DFT results

According to GGA-PBEsol, SnRb<sub>2</sub>F<sub>2</sub>Cl<sub>4</sub> in C2/m has a min. optical phonon freq. at Γ (imag. as negative) of -41.04 cm⁻¹, a one-third of the trace of the high-frequency dielectric tensor of 2.565 and a directionally averaged long-wavelength refractive index of 1.601. At the GGA-PBEsol level, PtGe2 in Pnnm (-2% biaxial strain in the (001) plane) shows a min. optical phonon freq. at Γ (imag. as negative) of 73.07 cm⁻¹. According to LDA, PbNi<sub>2</sub>Ti in Fm-3m has a min. optical phonon freq. at Γ (imag. as negative) of 112.4 cm⁻¹. According to GGA-PBEsol, BaAg2TiF8 in P2/m (at 8 GPa) has a min. optical phonon freq. at Γ (imag. as negative) of 37.94 cm⁻¹, a one-third of the trace of the high-frequency dielectric tensor of 3.369 and a directionally averaged long-wavelength refractive index of 1.835.